We ran DFT-PBE on rock-salt SrSe (Fm-3m) (+0.75% uniaxial strain along [001]) and found that its directionally averaged hole effective mass (harmonic mean) is 0.423 m₀, its energy difference ΔE with respect to the unstrained lattice is 0.495 meV per atom and its σ (uniaxial, tension positive) is 0.658 GPa.
When barium metaantimonate (P-31m) is calculated with DFT (LDA) (remark: doubtful), the directionally averaged hole effective mass (harmonic mean) is 2.440 m₀.
When wurtzite zinc monoxide (+3.6% (0001) biaxial strain, out-of-plane dimension fixed) is calculated with WC, the directionally averaged hole effective mass (harmonic mean) is 0.356 m₀, the energy difference ΔE with respect to the unstrained lattice is 29.76 meV per atom and the direction-averaged in-plane stress σip (positive for tension) is 10.21 GPa. In the lab, unstrained ZnO (wurtzite, P63mc) shows a hole mass of 0.59 m_e (single value).
When rocksalt calcium monoselenide (at 1.5 gigapascals) is calculated with DFT (r2SCAN), the directionally averaged hole effective mass (harmonic mean) is 0.422 m₀.
When BeLiPS4 (I-4) is calculated with r2SCAN+D4, the directionally averaged hole effective mass (harmonic mean) is 1.164 m₀.
We ran revPBE+D3(BJ) on zinc-blende CdTe (F-43m) (-3% uniaxial strain along [111], other dimensions held) and found that its directionally averaged hole effective mass (harmonic mean) is 0.191 m₀. When unstrained CdTe (zincblende, F-43m) is measured, the hole mass is 0.63 m_e (300 K).
We ran DFT-PBE on alpha-dilithium oxide (+2% equibiaxial strain in (001)) and found that its directionally averaged hole effective mass (harmonic mean) is 1.323 m₀, its energy difference ΔE with respect to the unstrained lattice is 4.295 meV per atom and its direction-averaged in-plane stress σip (positive for tension) is 3.929 GPa.
When AlBN2 (Pmc2_1) is calculated with r2SCAN+D3(BJ) (remark: doubtful), the directionally averaged hole effective mass (harmonic mean) is 0.893 m₀.
We ran rSCAN on B2PSb (P-4m2) (at 2 GPa) and found that its directionally averaged hole effective mass (harmonic mean) is 0.229 m₀.
When the aluminum gallium nitride AlGaN2 (R-3m) is calculated with DFT-PBEsol (remark: doubtful), the directionally averaged hole effective mass (harmonic mean) is 0.858 m₀.
When cuprite (red copper oxide) (-1.5% equibiaxial strain in (001)) is calculated with SCAN, the directionally averaged hole effective mass (harmonic mean) is 0.438 m₀, the energy difference ΔE with respect to the unstrained lattice is 0.423 meV per atom and the direction-averaged in-plane stress σip (positive for tension) is -0.175 GPa. When unstrained Cu2O (Pn-3m) is measured, the hole mass is 0.58 m_e (cyclotron resonance).
When mercury gallium telluride (I-4) (cell parameters taken from HgIn2Te4) is calculated with DFT-PBEsol, the directionally averaged hole effective mass (harmonic mean) is 0.154 m₀.